DFT results

ZrSnF6 (No. 225) was studied in DFT (r2SCAN), where its mass per unit volume equals 3.13 g/cc, its energy above the convex hull of competing phases equals 82 meV per atom and its atomisation energy per atom equals 5.13 eV per atom. In experiments on ZrSnF6 (phase not stated), the density is 4.21 g/cm³ (298 K).
Within DFT (r2SCAN), LiPt (P-6m2) is found to have a mass per unit volume of 12.34 g/cc, an energy above the convex hull of competing phases of -72 meV per atom, an atomisation energy per atom of 4.27 eV per atom and a DOS at the Fermi level of 0.28 per eV per atom.
Zr3MoC4 (No. 12) was studied in DFT (r2SCAN), where its mass per unit volume equals 7.08 g/cc, its atomisation energy per atom equals 7.37 eV per atom and its DOS at the Fermi level equals 0.35 per eV per atom.
Ba2TiGe2O8 (P4bm) was studied in DFT (r2SCAN), where its mass per unit volume equals 4.80 g/cc, its energy above the convex hull of competing phases equals 9 meV per atom and its atomisation energy per atom equals 5.71 eV per atom. Measurements on it find a density of 4.89 g/cm³ (fresnoite type, powder, X-ray).
Within r2SCAN+rVV10, CsK2OI (No. 194) is found to have a mass per unit volume of 3.66 g/cc and an atomisation energy per atom of 2.83 eV per atom.
sodium aurate (No. 63) was studied in DFT (r2SCAN), where its mass per unit volume equals 7.13 g/cc, its energy above the convex hull of competing phases equals 51 meV per atom and its atomisation energy per atom equals 3.40 eV per atom.
ZnGaSiAs3 (No. 8) was studied in r2SCAN+rVV10, where its mass per unit volume equals 4.95 g/cc, its energy above the convex hull of competing phases equals 19 meV per atom and its atomisation energy per atom equals 3.43 eV per atom.
Within r2SCAN+rVV10, AgMo3Te3 (No. 176) is found to have a mass per unit volume of 7.26 g/cc, an energy above the convex hull of competing phases of 72 meV per atom, an atomisation energy per atom of 4.25 eV per atom and a DOS at the Fermi level of 0.10 per eV per atom.
Within DFT (r2SCAN), β-uranium disilicide (No. 191) is found to have a mass per unit volume of 8.83 g/cc, an atomisation energy per atom of 5.35 eV per atom and a DOS at the Fermi level of 0.67 per eV per atom. In experiments on USi2 (P6/mmm), the density is 9.25 g/cm³ (β, hexagonal, X-ray density).
Within DFT (r2SCAN), ScSiS (No. 129) is found to have a mass per unit volume of 3.35 g/cc, an atomisation energy per atom of 5.18 eV per atom and a DOS at the Fermi level of 0.285 per eV per atom.
Within DFT (r2SCAN), RbAu3Zn4 (No. 123) is found to have a mass per unit volume of 9.19 g/cc, an energy above the convex hull of competing phases of 88 meV per atom, an atomisation energy per atom of 2.30 eV per atom and a DOS at the Fermi level of 0.38 per eV per atom.
Sr2Ir5B4 (No. 69) was studied in DFT (r2SCAN), where its mass per unit volume equals 12.34 g/cc, its energy above the convex hull of competing phases equals 12 meV per atom, its atomisation energy per atom equals 6.44 eV per atom and its DOS at the Fermi level equals 0.38 per eV per atom.
Ca2ScSbO6 (No. 146) was studied in DFT (r2SCAN), where its mass per unit volume equals 4.60 g/cc, its energy above the convex hull of competing phases equals 24 meV per atom and its atomisation energy per atom equals 5.72 eV per atom.
Within DFT (r2SCAN), KLiZnO2 (C2/m) is found to have a mass per unit volume of 3.60 g/cc, an energy above the convex hull of competing phases of 7 meV per atom and an atomisation energy per atom of 3.62 eV per atom.
Na2Si2Se5 (No. 63) was studied in r2SCAN+rVV10, where its mass per unit volume equals 3.49 g/cc, its energy above the convex hull of competing phases equals -9 meV per atom and its atomisation energy per atom equals 3.67 eV per atom. Experimentally, Na2Si2Se5 (phase not stated) has a density of 3.47 g/cm³ (orthorhombic, experimental density).
Within DFT (r2SCAN), PtSnSe (No. 29) is found to have a mass per unit volume of 10.35 g/cc, an energy above the convex hull of competing phases of -105 meV per atom and an atomisation energy per atom of 4.44 eV per atom.
UFeB2 (No. 62) was studied in DFT (r2SCAN), where its mass per unit volume equals 11.73 g/cc, its energy above the convex hull of competing phases equals 151 meV per atom, its atomisation energy per atom equals 5.92 eV per atom and its DOS at the Fermi level equals 0.79 per eV per atom.
Within DFT (r2SCAN), BaSrAu2Si2 (No. 187) is found to have a mass per unit volume of 7.24 g/cc, an atomisation energy per atom of 4.02 eV per atom and a DOS at the Fermi level of 0.537 per eV per atom.
BaAcTe2 (No. 166) was studied in r2SCAN+rVV10, where its mass per unit volume equals 6.49 g/cc, its energy above the convex hull of competing phases equals 1 meV per atom, its atomisation energy per atom equals 4.71 eV per atom and its DOS at the Fermi level equals 0.44 per eV per atom.
Within DFT (r2SCAN), ZnGa2SiN4 (No. 31) is found to have a mass per unit volume of 5.55 g/cc, an energy above the convex hull of competing phases of 1 meV per atom and an atomisation energy per atom of 4.68 eV per atom.
Within DFT (r2SCAN), LiPt3BeZn (No. 99) is found to have a mass per unit volume of 14.67 g/cc, an energy above the convex hull of competing phases of 47 meV per atom, an atomisation energy per atom of 4.63 eV per atom and a DOS at the Fermi level of 0.129 per eV per atom.
K2BaHgBi2 (Pmc21) was studied in r2SCAN+rVV10, where its mass per unit volume equals 6.26 g/cc, its energy above the convex hull of competing phases equals -4 meV per atom, its atomisation energy per atom equals 2.33 eV per atom and its DOS at the Fermi level equals 0.01 per eV per atom.
Ba2LaP2 (No. 164) was studied in optB86b-vdW, where its mass per unit volume equals 4.11 g/cc, its energy above the convex hull of competing phases equals 49 meV per atom and its DOS at the Fermi level equals 0.50 per eV per atom.
Zr6FeSb2 (No. 189) was studied in DFT (r2SCAN), where its mass per unit volume equals 7.26 g/cc, its energy above the convex hull of competing phases equals -4 meV per atom, its atomisation energy per atom equals 5.42 eV per atom and its DOS at the Fermi level equals 0.64 per eV per atom.
Within DFT (r2SCAN), Ti2TaC3 (P-3m1) is found to have a mass per unit volume of 8.25 g/cc, an atomisation energy per atom of 7.62 eV per atom and a DOS at the Fermi level of 0.234 per eV per atom.
indium(II) telluride (No. 166) was studied in DFT (PBE), where its mass per unit volume equals 6.10 g/cc, its energy above the convex hull of competing phases equals 156 meV per atom, its atomisation energy per atom equals 2.55 eV per atom and its DOS at the Fermi level equals 0.34 per eV per atom. Experimentally, InTe (tetragonal, I4/mcm) has a density of 6.29 g/cm³.
TaSeS (No. 186) was studied in r2SCAN+D4, where its mass per unit volume equals 7.63 g/cc, its energy above the convex hull of competing phases equals 1 meV per atom and its DOS at the Fermi level equals 0.50 per eV per atom.
HfCd (No. 129) was studied in DFT (r2SCAN), where its mass per unit volume equals 11.34 g/cc, its energy above the convex hull of competing phases equals -13 meV per atom, its atomisation energy per atom equals 3.81 eV per atom and its DOS at the Fermi level equals 0.50 per eV per atom.
InSn8 (No. 46) (spin polarisation off) was studied in r2SCAN+rVV10, where its mass per unit volume equals 5.19 g/cc and its atomisation energy per atom equals 3.30 eV per atom.
Within DFT (r2SCAN), Hf2NbSb (No. 82) is found to have a mass per unit volume of 11.21 g/cc, an energy above the convex hull of competing phases of 90 meV per atom, an atomisation energy per atom of 5.75 eV per atom and a DOS at the Fermi level of 0.62 per eV per atom.
Within r2SCAN+rVV10, Cs2GeSbAs (No. 12) is found to have a mass per unit volume of 4.50 g/cc, an energy above the convex hull of competing phases of 20 meV per atom and an atomisation energy per atom of 2.81 eV per atom.
BaBe2P2 (No. 139) was studied in r2SCAN+rVV10, where its mass per unit volume equals 4.03 g/cc and its atomisation energy per atom equals 4.30 eV per atom.